crystal, space group, case, functional, result
Sr₂Bi₂Se₅, P3̄m1, -, r2SCAN+rVV10, "phonon thermal conductivity κph in the direction where it is highest, from the Boltzmann equation with r2SCAN at 300 K 2.57 W/m·K"
half-Heusler TiPtSn, -, -, r2SCAN+rVV10, "phonon thermal conductivity κph in the direction where it is highest, from the Boltzmann equation with r2SCAN at 300 K 19.88 W/m·K"
AgZnInS₃, Cm, -, r2SCAN+rVV10, "phonon thermal conductivity κph in the direction where it is highest, from the Boltzmann equation with r2SCAN at 300 K 2.51 W/m·K"
Sr4CaO5, R-3m, temperature: 300, DFT (r2SCAN), "phonon thermal conductivity κph in the direction where it is highest, from the Boltzmann equation with r2SCAN at 300 K 7.63 W/m·K; average lattice thermal conductivity κL at 300 K without isotope scattering (Boltzmann transport equation, r2SCAN) 7.46 W/m·K; 4-phonon to total scattering rate ratio for heat-carrying modes (phonon BTE, r2SCAN, 300 K) 8.2 %; phonon mean free path at which the normalized cumulative κL reaches 0.5 (BTE with r2SCAN, T = 300 K) 48.1 nm; aa component of the lattice thermal conductivity tensor at 300 K (BTE with r2SCAN force constants) 7.63 W/m·K; lattice thermal conductivity along the b axis at 300 K (BTE, r2SCAN) 7.63 W/m·K"